Calculations on recoil-free γ-ray resonance absorption by iridium-193 in monoclinic IrTaTi$_{4}$ (C2/m) with DFT (r2SCAN) yield an isomer shift (IS) at the Ir site relative to Ir metal of 1.90 mm/s.
Calculations on recoil-free γ-ray resonance absorption by iridium-193 in hexagonal Ga$_{3}$IrMg$_{3}$Pd$_{2}$ (P$\bar{6}$2m) with DFT (r2SCAN) yield an isomer shift (IS) at the Ir site relative to Ir metal of -0.04 mm/s.
With DFT (r2SCAN), we obtain for recoil-free γ-ray resonance absorption by iridium-193 in tetragonal GeIr$_{4}$Zn$_{2}$Zr (P4/mmm) an isomer shift (IS) at the Ir site relative to Ir metal of -0.51 mm/s.
Calculations on recoil-free γ-ray resonance absorption by iridium-193 in cubic AlIrV$_{6}$ (Pm$\bar{3}$) with DFT (r2SCAN) yield an isomer shift (IS) at the Ir site relative to Ir metal of 2.46 mm/s and a ΔE$_{Q}$(Ir) of 0.00 mm/s.
Calculations on the 193Ir Mössbauer spectrum of Ru3IrGa4 (Pmmm) with DFT (r2SCAN) yield an isomer shift (IS) at the Ir site relative to Ir metal of -1.01 mm/s.
With DFT (r2SCAN), we obtain for the 193Ir Mössbauer spectrum of Ir2MnAl (P4/mmm) an isomer shift (IS) at the Ir site relative to Ir metal of -0.24 mm/s.
Calculations on recoil-free γ-ray resonance absorption by iridium-193 in monoclinic IrNi$_{2}$Zn$_{8}$ (C2/m) with DFT (r2SCAN) yield an isomer shift (IS) at the Ir site relative to Ir metal of -0.75 mm/s.
Calculations on recoil-free γ-ray resonance absorption by iridium-193 in orthorhombic Ga$_{9}$Ir$_{2}$La$_{3}$ (Immm) with DFT (r2SCAN) yield an isomer shift (IS) at the Ir site relative to Ir metal of -0.40 mm/s.
With DFT (r2SCAN), we obtain for recoil-free γ-ray resonance absorption by iridium-193 in tetragonal Ir$_{2}$MnRh$_{5}$ (I4/mmm) an isomer shift (IS) at the Ir site relative to Ir metal of 0.61 mm/s.
Calculations on recoil-free γ-ray resonance absorption by iridium-193 in orthorhombic Al$_{3}$IrV$_{12}$ (Pmmm) with DFT (r2SCAN) yield an isomer shift (IS) at the Ir site relative to Ir metal of 2.55 mm/s.
With DFT (r2SCAN), we obtain for the 193Ir Mössbauer spectrum of IrZnGa2 (Cmcm) an isomer shift (IS) at the Ir site relative to Ir metal of -0.44 mm/s.
With DFT (r2SCAN), we obtain for recoil-free γ-ray resonance absorption by iridium-193 in tetragonal FeIr$_{2}$Ni (I4/mmm) an isomer shift (IS) at the Ir site relative to Ir metal of 0.54 mm/s.
Calculations on recoil-free γ-ray resonance absorption by iridium-193 in tetragonal IrLa$_{2}$PdZn (P4/nmm) with DFT (r2SCAN) yield an isomer shift (IS) at the Ir site relative to Ir metal of 3.55 mm/s.
With DFT (r2SCAN), we obtain for recoil-free γ-ray resonance absorption by iridium-193 in orthorhombic AsIrSe (Pca2$_{1}$) an isomer shift (IS) at the Ir site relative to Ir metal of -0.46 mm/s.
With DFT (r2SCAN), we obtain for recoil-free γ-ray resonance absorption by iridium-193 in monoclinic Au$_{2}$IrY$_{8}$ (C2/m) an isomer shift (IS) at the Ir site relative to Ir metal of 2.17 mm/s.
Calculations on recoil-free γ-ray resonance absorption by iridium-193 in cubic GaIrPdZr (F$\bar{4}$3m) with DFT (r2SCAN) yield an isomer shift (IS) at the Ir site relative to Ir metal of 0.91 mm/s and a ΔE$_{Q}$(Ir) of 0.00 mm/s.
With DFT (r2SCAN), we obtain for recoil-free γ-ray resonance absorption by iridium-193 in monoclinic AuCa$_{8}$Ir$_{2}$ (Cm) an isomer shift (IS) at the Ir site relative to Ir metal of 2.26 mm/s.
Calculations on the 193Ir Mössbauer spectrum of YIrO5 (C2/c) with DFT (r2SCAN) yield an isomer shift (IS) at the Ir site relative to Ir metal of 1.65 mm/s.
With DFT (r2SCAN), we obtain for recoil-free γ-ray resonance absorption by iridium-193 in tetragonal IrSiY (P4/nmm) an isomer shift (IS) at the Ir site relative to Ir metal of 0.08 mm/s.
Calculations on recoil-free γ-ray resonance absorption by iridium-193 in tetragonal CrIrO$_{6}$Ti (P4$_{2}$nm) with DFT (r2SCAN) yield an isomer shift (IS) at the Ir site relative to Ir metal of -0.41 mm/s.
Calculations on recoil-free γ-ray resonance absorption by iridium-193 in monoclinic Ir$_{2}$Pt$_{4}$W (C2/m) with DFT (r2SCAN) yield an isomer shift (IS) at the Ir site relative to Ir metal of -0.05 mm/s.
With DFT (r2SCAN), we obtain for recoil-free γ-ray resonance absorption by iridium-193 in orthorhombic Ir$_{2}$Ru$_{3}$V$_{3}$ (Pmmm) an isomer shift (IS) at the Ir site relative to Ir metal of 1.50 mm/s.
Calculations on recoil-free γ-ray resonance absorption by iridium-193 in trigonal AgCoIrO$_{6}$ (P$\bar{3}$1c) with DFT (r2SCAN) yield an isomer shift (IS) at the Ir site relative to Ir metal of 1.13 mm/s.
With DFT (r2SCAN), we obtain for recoil-free γ-ray resonance absorption by iridium-193 in tetragonal IrO$_{4}$Ta (I4$_{1}$md) an isomer shift (IS) at the Ir site relative to Ir metal of -2.15 mm/s.